VCr4Al [P4/mmm, no. 123] by SevenNet-l3i5 (machine-learned potential) (remark: without LO-TO splitting) → highest-frequency Γ mode without LO–TO splitting 353 1/cm
Mg6Pd5Sn [Immm, no. 71] by PBEsol (remark: without LO-TO splitting) → highest-frequency Γ mode without LO–TO splitting 303 1/cm
TlHfSe2Cl [P21/m] by PBEsol (remark: without LO-TO splitting) → highest-frequency Γ mode without LO–TO splitting 287 1/cm
Ca3InO [P6_3/mmc, no. 194] by MACE-MPA-0 (machine-learned potential) (remark: without LO-TO splitting) → highest-frequency Γ mode without LO–TO splitting 423 1/cm
K2MnGeF6 [R-3, no. 148] by r²SCAN (remark: without LO-TO splitting) → highest-frequency Γ mode without LO–TO splitting 454 1/cm
ZrHgS2 [R-3m] by PBEsol (remark: doubtful: it relaxed to a cell whose proportions differ from the given one's by over 8%; without LO-TO splitting) → highest-frequency Γ mode without LO–TO splitting 334 1/cm
GaAl2As2Sb [Imm2, no. 44] by PBEsol (remark: without LO-TO splitting) → highest-frequency Γ mode without LO–TO splitting 347 1/cm
Hf4ZrCo5 [P4/mmm] by MACE-MPA-0 (machine-learned potential) (remark: without LO-TO splitting) → highest-frequency Γ mode without LO–TO splitting 174 1/cm
Hf2Nb2CN2 [Imm2, no. 44] by PBEsol (remark: without LO-TO splitting) → highest-frequency Γ mode without LO–TO splitting 632 1/cm
In2ZrF6 [C2/m, no. 12] by PBEsol (remark: doubtful: it relaxed to a cell whose proportions differ from the given one's by over 8%; without LO-TO splitting) → highest-frequency Γ mode without LO–TO splitting 567 1/cm
ordered Mg0.2Cd0.8O [I-4, no. 82] by SevenNet-l3i5 (machine-learned potential) (remark: without LO-TO splitting) → highest-frequency Γ mode without LO–TO splitting 480 1/cm
KNaPdS2 [Cmc21] by PET-OMat-S (machine-learned potential) (remark: without LO-TO splitting) → highest-frequency Γ mode without LO–TO splitting 316 1/cm